[r²SCAN+rVV10] wurtzite CdSe, W_i defect: distance from the W atom to its nearest neighbour, Se (charge +3) = 2.71 Å, distance from the W atom to its nearest neighbour, Se (charge +2) = 2.68 Å
[HSE] W substitutional at the Hf site of freestanding single-layer 1T-HfSe2 (remark: r2SCAN+rVV10 and HSE06 give different structures; such sites, shapes and spins missed their lab check): distance from the W atom to its nearest neighbour, Se (charge +1) = 2.37 Å, Bader charge of the W atom (charge +1) = 1.54 e
[HSE] GeAsSe (Pnna, No. 52), W_i defect (remark: this charge state isn't settled): distance from the W atom to its nearest neighbour, Se (charge +4) = 2.41 Å, distance from the W atom to its nearest neighbour, As (charge +2) = 2.35 Å, distance from the W atom to its nearest neighbour, As (charge +1) = 2.38 Å, distance from the W atom to its nearest neighbour, Ge (charge 0) = 2.46 Å, distance from the W atom to its nearest neighbour, Se (charge -1) = 2.24 Å, distance from the W atom to its nearest neighbour, Se (charge -2) = 2.26 Å